the gas-phase abstraction Ni(EtCp)2 + H → Ni(cyclo[C(CH2CH2)CHCHCHCH])(EtCp) + H2 was studied in PW6B95-D3(BJ)//ωB97X-D3(BJ) (remark: the same calculation in ωB97M-V missed its lab check on transition metals' reaction enthalpies), where its reaction enthalpy at 298 K equals -11.9 kJ/mol. Within r²SCAN+rVV10//rev-vdW-DF2, Mo(NH₂)Cl₅* dissociation to Mo(NH₂)Cl₄* and Cl* on the Mo/N termination of β-Mo₂N(001) (remark: this method puts whole depositions too far uphill; may include the slab's own magnetism) is found to have a reaction energy (each species adsorbed separately) of -3.08 eV. Within ωB97M-V//ωB97X-D3(BJ), the reactant complex of the gas-phase ligand exchange GaF3 + Al(CH3)2Cl → GaClF2 + Al(CH3)2F (singlet) (remark: not checked against measurements) is found to have an enthalpy at 298 K relative to the separated reactants of -177.7 kJ/mol. Within r2SCAN, a complex of the hydrogen interstitial and a sulfur-for-oxygen substitution in alpha-quartz SiO₂ (charge +1, C1 symmetry, atom: the defect's H, with 1 S as neighbours) is found to have an on-site force constant (stiffest axis, with all other atoms held) of 21.1 eV/Å², an on-site force constant (middle axis, with all other atoms held) of 2.66 eV/Å², an on-site force constant (softest axis, with all other atoms held) of 1.88 eV/Å² and a harmonic zero-point energy with H less that with D of 70 meV. the reaction of Mo(PF₃)₆ gas with 9 N₂H₄ gas to form solid molybdenum, 9 N₂(g), 6 PH₃(g) and 18 HF(g) was studied in rev-vdW-DF2 (remark: this method missed its lab check, putting depositions too far uphill), where its electronic reaction energy equals 9.56 eV, its reaction free energy with each gas at 1 bar (200 °C) equals -9.83 eV, its reaction free energy with each gas at 1 bar (300 °C) equals -13.20 eV and its reaction free energy with each gas at 1 bar (400 °C) equals -16.59 eV. Within ωB97M-V/SMD//B3LYP-D4, the first transition state in the aqueous cleavage of the Si-O bond of SiF3-OB(OH)3⁻ (a cluster model of borosilicate glass) by F⁻ (3 further explicit waters, etchant at 1 mol/L, associative path; at this point: Si-F forms) (remark: continuum solvation is poor at so high a charge) is found to have a Si-O Wiberg bond order (bond to the leaving group) of 0.89, an intrinsic atomic orbital charge on the central Si of 2.07 e, an intrinsic atomic orbital charge on the leaving O of -0.93 e and a Si-F Wiberg bond order (forming bond) of 0.11. An O atom (bonded to 2 Ga and 2 Zn; 2.83 Å from the defect) at interstitial H (charge -1; as H on metal; nearest metals Zn at 1.7 Å, Ga at 1.8 Å, Zn at 2.7 Å, Ga at 2.9 Å and Zn at 3.0 Å) in amorphous InGaZnO4 was studied in LAK on r²SCAN geometries (remark: such values missed their lab check; a learned potential made the glass; usually not the lowest form at this charge), where its quadrupole coupling C_Q of ¹⁷O equals 3.95 MHz. Within LAK on r²SCAN geometries, an O atom (bonded to 2 In and 2 Zn at 1.96 to 2.31 Å) in amorphous mixed oxide of indium, gallium and zinc in the atomic proportions 3:1:2 (pristine structure from quench run 1) (remark: such values missed their lab check; a learned potential made the glass; the sign means little, as η is near 1) is found to have a quadrupole coupling C_Q of ¹⁷O of 2.99 MHz. Within PBE0-D3(BJ)//ωB97X-D3(BJ), gaseous GeMe(OMe)3 (name: trimethoxy(methyl)germane) (remark: not checked against measurements) is found to have a vertical ionization energy of 9.52 eV and an adiabatic ionization energy of 9.05 eV. An N atom (bonded to 2 C and Al, and to Si of the surface; one of 2 alike) of intact adsorbed Al(NMe2)3 on bare Si(100) p(2×2) surface with tilted dimers (surface concentration Γ = 0.85 nm⁻²) was studied in r²SCAN ΔSCF on r²SCAN+rVV10 geometries (remark: its lab check passed, but had no case like this), where its core-level N 1s binding energy (from the vacuum level of the adsorbate-free surface, calibrated to one measured line) equals 404.67 eV. Within PBEsol, a 6-atom W cluster on bare GaN(10-10) (unreacted with the surface) (remark: the same calculation in r2SCAN+rVV10 missed its lab check; a larger cell may hold a lower, longer shape; the flat form isn't level) is found to have an energy of the heaped or upright form less the flat-lying form of -0.09 eV. Within HSE06, substitutional defect As_S in an unsupported GaS sheet one monolayer thick (remark: a lower bound, as the guest's own compounds aren't counted; not checked against measurements) is found to have a formation energy when neutral (Ga-rich, with As from solid As) of 0.61 eV and a formation energy when neutral (S-rich, with As from solid As) of 2.16 eV. The model's 7 Al atoms bonded to six O in the amorphous Al2O3 in a stack of Al2O3 on Ga-terminated GaAs(001) was studied in PBEsol on HSE06 geometries (remark: atoms' shifts narrowly missed their lab check; one small model of the interface; the frozen core made Al's shifts 12% off in test molecules), where its mean initial-state Al 2p binding-energy shift (relative to the mean line inside the amorphous Al2O3) equals -0.05 eV, its lowest initial-state Al 2p binding-energy shift (relative to the mean line inside the amorphous Al2O3) equals -0.67 eV and its highest initial-state Al 2p binding-energy shift (relative to the mean line inside the amorphous Al2O3) equals 0.50 eV. Within r2SCAN, F migration by the interstitial mechanism in Ir (Fm-3m) (at the highest saddle for diffusion in three dimensions, F next to 6 Ir) is found to have a vibrational energy ħω of F in the fixed host (lower of two modes across the path) of 51 meV and a vibrational energy ħω of F in the fixed host (higher of two modes across the path) of 68 meV. the oxygen monovacancy in the near-interface region of HfO₂/SiO₂ on (001) Si₀.₇₅Ge₀.₂₅ under Si-matched in-plane strain (0.7 Å into the amorphous SiO2 from interface 1, the upper (001) face of Si0.75Ge0.25 against SiO2, total charge 0, reaction: Si-Si + H2 → Si-H + H-Si) was studied in r²SCAN + transition-state theory with a kT/h prefactor (remark: one path at one site in one model; the reactants have a lower arrangement; not checked against measurements), where its log10 of the zero-point-corrected forward rate per second (at 125 °C) equals -0.5 and its log10 of the zero-point-corrected forward rate per second (at 400 °C) equals 5.2. An O atom (bonded to 3 In and 1 Zn; 2.00 Å from the defect) at interstitial H (charge -1; as a hydroxyl; nearest metals Zn at 2.6 Å, In at 2.7 Å, In at 2.7 Å, Zn at 2.9 Å and In at 2.9 Å) in amorphous mixed oxide of indium, gallium and zinc in the atomic proportions 2:1:2 was studied in r2SCAN (remark: such values missed their lab check; a learned potential made the glass; it may ionize in a larger cell; metals trap two of the electrons, and in HSE06 such forms are almost never as stable as charge +1), where its quadrupole coupling C_Q of ¹⁷O equals -2.88 MHz and its field-gradient asymmetry η equals 0.04. Nb (Im3̄m) (sheared along [111̄] on (123), cell otherwise free to relax) was studied in r2SCAN (remark: the structure may change to another form before the highest stress), where its distance between the Nb-Nb neighbours that the load stretches most (at 1.92% shear strain) equals 2.893 Å, its distance between the Nb-Nb neighbours that the load stretches most (at 2.4% shear strain) equals 2.901 Å, its distance between the Nb-Nb neighbours that the load stretches most (at 3.5% shear strain) equals 2.919 Å, its distance between the Nb-Nb neighbours that the load stretches most (at 7% shear strain) equals 2.980 Å, its distance between the Nb-Nb neighbours that the load stretches most (at 10.5% shear strain) equals 3.047 Å and its distance between the Nb-Nb neighbours that the load stretches most (at 14% shear strain) equals 3.106 Å. Within transition-state theory on optB88-vdW//r²SCAN+rVV10, the reaction phenol → C6H5O* + H* (by C-H scission) on bare tungsten(110) (surface cell area 1.13 nm², p = 10 Pa) (remark: r2SCAN+rVV10 missed its lab check on sticking probabilities; with estimated vibrations) is found to have a log10 of the rate constant of the reaction from the adsorbed state in s⁻¹ (250 °C) of 5.5. Within LAK on r²SCAN geometries, an O atom (bonded to 3 In and 1 Ga; to 2 In and 1 Ga without the defect; 3.30 Å from the defect) at interstitial H (charge -1; as a hydroxyl; nearest metals In at 2.6 Å, In at 2.7 Å, In at 2.7 Å, Zn at 2.8 Å and Ga at 2.9 Å) in amorphous In-Ga-Zn oxide (In:Ga:Zn = 5:1:6) (remark: such values missed their lab check; a learned potential made the glass; metals trap two of the electrons, and in HSE06 such forms are almost never as stable as charge +1; includes a lasting rearrangement of the glass) is found to have a quadrupole coupling C_Q of ¹⁷O of 2.02 MHz. Within B2GP-PLYP-D3(BJ)//ωB97X-D3(BJ), the gas-phase dissociative electron attachment e⁻ + TaCl3I → TaCl3 + I⁻ (remark: not checked against measurements; a ground state's spin is unsure) is found to have a thermochemical threshold energy at 0 K of 0.18 eV. the asymmetric 21.8° grain boundary (1 -5 3)/(1 -17 5) (Σ21) in CsCl-type RuAl was studied in r²SCAN + Landauer transport (remark: this method missed its lab check on pure metals' clean boundaries; a lower structure may exist; a form of nearly equal energy has another resistance), where its specific resistance equals 1.39 fΩ m², its mean electron reflection probability (incident from the (1 -5 3) grain) equals 65.5 %, its mean electron reflection probability (incident from the (1 -17 5) grain) equals 64.0 % and its Landauer conductance per area equals 0.4668 ×10¹⁵ S/m². Within r2SCAN, a complex of an oxygen interstitial and the hydrogen interstitial in monoclinic Ga₂O₃ (charge +1, at a 3-fold site of O, C1 symmetry, local vibrational mode: the 4th highest of 4, a bend or wag of H across its bond to O) is found to have an isotope shift of the harmonic wavenumber (¹⁸O in place of ¹⁶O at an O 1.01 Å from the defect's H) of -5.1 cm-1. Within r²SCAN ΔSCF on r²SCAN+rVV10 geometries, a Si atom (in C3H8Si; bonded to 3 C, and to N of the surface) of reacted SiMe3Cl (split into C3H8Si (on N and Si), H (on N) and Cl (on Si)) on pristine (0001) facet of β-phase Si₃N₄ (surface concentration Γ = 0.67 nm⁻²) (remark: not checked against measurements; the surface is metastable, as it has a lower form; other products may be lower) is found to have a core-level Si 2p3/2 binding-energy shift (relative to Si bonded to 3 C and Cl in gaseous SiMe3Cl) of -0.79 eV, an initial-state part of the Si 2p3/2 shift (relative to Si bonded to 3 C and Cl in gaseous SiMe3Cl) of 0.47 eV and a final-state (screening) part of the Si 2p3/2 shift (relative to Si bonded to 3 C and Cl in gaseous SiMe3Cl) of -1.26 eV. Within scalar-relativistic r²SCAN, an isolated neutral Ca–Cs atom pair (energetically lowest electronic state obtained) is found to have a highest occupied orbital energy (2 Å apart) of -2.01 eV, a highest occupied orbital energy (2.2 Å apart) of -2.17 eV, a highest occupied orbital energy (2.4 Å apart) of -2.36 eV, a highest occupied orbital energy (2.6 Å apart) of -2.42 eV, a highest occupied orbital energy (2.8 Å apart) of -2.36 eV and a highest occupied orbital energy (3 Å apart) of -2.24 eV.